| Compound | Symmetry | Theory | Result |
|---|---|---|---|
| intermetallic Ti₉ZnAl₂ | P4/mmm | r2SCAN meta-GGA | density of states at the Fermi energy 0.89 per eV per atom |
| C₈H₁₃CdCl₂N₅O₄ | P1̄ | r2SCAN+rVV10 | principal EFG component Vzz at the Cd site 3.97 ×10²¹ V/m²; electric field gradient asymmetry η at the cadmium nucleus 0.42 |
| BiInTe₃ (bismuth indium telluride) | P2₁/m | r2SCAN meta-GGA | Eg (r2SCAN, no SOC) 0.48 eV |
| Ag₃MnSc₃S₈ (silver manganese scandium sulfide) | R3̄m | r2SCAN meta-GGA | ΔE to next VB (same spin) 0.00 eV |
| Li₂PdPtH₆ (lithium palladium platinum hydride) | R3̄ | r2SCAN meta-GGA | formation energy from the elements -0.36 eV/atom |
| HfPd4Au3 | P4/mmm | r2SCAN meta-GGA | Hf–Pd nearest-neighbor distance 2.79 Å; Pd–Au nearest-neighbor distance 2.79 Å |
| Ta₂Cr₄Si₅ (tantalum chromium silicide) | Ibam | r2SCAN meta-GGA | ρλ product along the least favorable axis 51.6 ×10⁻¹⁶ Ω m² |
| Nb2RuIr | P4/mmm | r2SCAN meta-GGA | interband part of Im ε(ω) at a photon energy of 3 eV 26; interband part of Im ε(ω) at a photon energy of 5 eV 15 |
| CaCrSi4O10 | P4/ncc | r2SCAN+U | bulk elastic modulus 107 GPa |
| HfZrC₂ (hafnium zirconium carbide) | P4/mmm | r2SCAN meta-GGA | density of states at the Fermi energy 0.12 per eV per atom |
| CaAgSb (calcium silver antimonide) | P2₁/m | r2SCAN+rVV10 | distance to the convex hull 0.0 meV atom⁻¹; cohesive energy 3.53 eV/atom; density 6.11 g/cm³; formation energy with SOC -0.801 eV/atom |
| CsFeIO₆ | P312 | r2SCAN meta-GGA | principal EFG component Vzz at the I site -4.76 ×10²¹ V/m²; electric field gradient asymmetry η at the iodine nucleus 0.99; I quadrupolar coupling constant CQ (absolute value) 79.1 MHz; highest nuclear quadrupole resonance frequency of iodine 21.0 MHz; principal EFG component Vzz at the O site 12.9 ×10²¹ V/m²; electric field gradient asymmetry η at the oxygen nucleus 0.39 |